Calculated properties

Formula	Space group	System	Functional	Result
CaAs2O6	P63/mcm, No. 193	-	r2SCAN meta-GGA	root-mean-square displacement of calcium along the c axis at 298 K 0.071 Å; rms displacement of Ca perpendicular to c at 298 K 0.081 Å; root-mean-square displacement of arsenic along the c axis at 298 K 0.068 Å; rms displacement of As perpendicular to c at 298 K 0.055 Å; root-mean-square displacement of oxygen along the c axis at 298 K 0.079 Å; rms displacement of O perpendicular to c at 298 K 0.073 Å
RbMnAs	P4/nmm, No. 129	-	HSE06 hybrid DFT	high-frequency dielectric constant 6.66; refr. index 2.58; birefringence δ 0.425; sub-gap reflectivity R 0.195; clamped-ion polarisability 12.2 Å³ per formula unit
Hf3Cu4Ge2	P-62m, No. 189	-	PBEsol + spin-orbit coupling	phonon energy at which the cumulative resistivity at 77 K reaches 50% of its total 13 meV
TlPbPSe4	Pna21, No. 33	-	r2SCAN+rVV10	P_s 10.3 μC cm⁻²; ferroelectric switching barrier (upper bound) 3.3 meV/atom; upper limit on the depth of the polar energy well 3.3 meV/atom; upper limit on the intrinsic ferroelectric switching field E_sw 2.8 MV/cm; energy of the nonpolar reference structure relative to the polar phase 3.3 meV/atom
Ba2SrGa2As4	C2/m, No. 12	at 600 K	r2SCAN+rVV10	phonon frequency below which 50% of the heat is carried for a grain size of 100 nm 45 cm^-1; phonon frequency below which 90% of the heat is carried for a grain size of 100 nm 101 cm^-1
manganese aluminate (MnAl2O4)	Imma, No. 74	-	r2SCAN+U	1D u_rms(Mn) at 0 K 0.040 Å; 1D u_rms(Al) at 0 K 0.043 Å; 1D u_rms(O) at 0 K 0.051 Å
ilmenite-type MgGeO3	R-3	at 600 K	r2SCAN meta-GGA	force from third-order IFCs as % of that from second-order IFCs at classical thermal displacements 17; Γ_4ph as a percentage of Γ_total for heat-carrying phonons 6; 100 × κ_C/(κ_P + κ_C) 9
orthorhombic vanadium pentoxide	Pmmn, No. 59	mobile electrons	HSE06 + spin-orbit coupling	absolute Seebeck coefficient S(T = 900 K) at doping level N = 1e+18 cm⁻³ -781 uV/K; absolute Seebeck coefficient S(T = 900 K) at doping level N = 1e+19 cm⁻³ -583 uV/K; absolute Seebeck coefficient S(T = 900 K) at doping level N = 1e+20 cm⁻³ -385 uV/K; absolute Seebeck coefficient S(T = 900 K) at doping level N = 1e+21 cm⁻³ -193 uV/K